At the r2SCAN-D4//ωB97X-D3(BJ) level, the gas-phase dissociative electron attachment e⁻ + InBr3(SMe2) → InBr2(SMe2) + Br⁻ (remark: not checked against measurements) shows a thermochemical reaction threshold ΔE(0 K) of 0.05 eV.
According to CCSD(T)//ωB97X-D3(BJ), the gas-phase dissociative ionization e⁻ + SiI(NMe2) → SiI + NMe2⁺ + 2 e⁻ (remark: not checked against measurements; a ground state's spin is unsure; the ion is taken intact, though it has a lower isomer) has a thermochemical reaction threshold ΔE(0 K) of 12.88 eV.
According to CCSD(T)//ωB97X-D3(BJ), the gas-phase electron-impact dissociative ionization NH$_2$Cl + e⁻ → H⁺ + NHCl + 2e⁻ (remark: not checked against measurements) has a thermochemical reaction threshold ΔE(0 K) of 17.48 eV.
According to B2GP-PLYP-D3(BJ)//ωB97X-D3(BJ), the gas-phase electron-impact dissociative ionization e + ZrH$_2$F → ZrH$_2$⁺ + F + 2e (remark: not checked against measurements) has a thermochemical reaction threshold ΔE(0 K) of 13.90 eV.
According to r2SCAN-D4//ωB97X-D3(BJ), the gas-phase dissociative electron attachment e⁻ + iPrCpH → C7H9 (SMILES C[CH]C1=CC=CC1) + CH3⁻ (parent molecule: 1-isopropylcyclopentadiene) (remark: not checked against measurements) has a thermochemical reaction threshold ΔE(0 K) of 2.51 eV.
At the ωB97M-V//ωB97X-D3(BJ) level, the gas-phase dissociative electron attachment e⁻ + Si(vinyl)Cl → SiCl + C2H3⁻ (remark: not checked against measurements) shows a thermochemical reaction threshold ΔE(0 K) of 2.96 eV.
At the CCSD(T)//ωB97X-D3(BJ) level, the gas-phase dissociative electron attachment e⁻ + RhMe(CO)2 → RhMe(CO)⁻ + CO (remark: not checked against measurements) shows a thermochemical reaction threshold ΔE(0 K) of -0.01 eV.
At the CCSD(T)//ωB97X-D3(BJ) level, the gas-phase dissociative electron attachment e⁻ + MoFCl4 → MoFCl3⁻ + Cl (remark: not checked against measurements; a large triples correction) shows a thermochemical reaction threshold ΔE(0 K) of -0.62 eV.
According to r2SCAN-D4//ωB97X-D3(BJ), the gas-phase dissociative ionization e⁻ + CoCl2(NH2) → CoCl2⁺ + NH2 + 2 e⁻ (remark: not checked against measurements) has a thermochemical reaction threshold ΔE(0 K) of 11.89 eV.
According to PBE0-D3(BJ)//ωB97X-D3(BJ), the gas-phase dissociative electron attachment e⁻ + InH2(tBu) → InH(tBu)⁻ + H (remark: not checked against measurements) has a thermochemical reaction threshold ΔE(0 K) of 1.48 eV.
According to r2SCAN-D4//ωB97X-D3(BJ), the gas-phase dissociative ionization e⁻ + GaO(OH) → GaO + OH⁺ + 2 e⁻ (remark: not checked against measurements) has a thermochemical reaction threshold ΔE(0 K) of 16.64 eV.
According to PBE0-D3(BJ)//ωB97X-D3(BJ), the polar dissociation of an isolated AlF$_2$I molecule to AlFI⁺ and F⁻ by electron impact (remark: not checked against measurements) has a thermochemical reaction threshold ΔE(0 K) of 10.92 eV.